Computed values

Within HSE06, an N vacancy near the heterointerface of Al0.25Ga0.75N grown pseudomorphically on GaN(0001) (6.2 Å deep in GaN from interface 2, the N-polar (000-1) face of GaN in contact with Al0.25Ga0.75N, 4-fold Ga coordinated) (remark: one site in one model; this method missed its lab check) is found to have an isotropic 69Ga hyperfine parameter at the most spin-polarized atom in charge state 0 of 807.8 MHz.
Within HSE06, vacant N site near the boundary between SiO2 and GaN(1-100) (distance from interface 2 into GaN = 4.4 Å, 4 bonds to Ga) (remark: one site in one model; this method missed its lab check) is found to have an isotropic 69Ga hyperfine parameter at the most spin-polarized atom in charge state +2 of 84.7 MHz.